Simulation summary

Crystal; Space group; System; Method; Volume per atom [A^3/atom]
BiP; No. 160; -; PET-OMat-S (machine-learned potential); 26.3
Sr₂RuO₂S₂; No. 44; -; r²SCAN; 18.3
NaCu₂VF₇; No. 12; -; PBE+U; 13.5
Hf₂SnSiO₈; No. 119; +4.5% biaxial strain in the (100) plane; r²SCAN; 12.6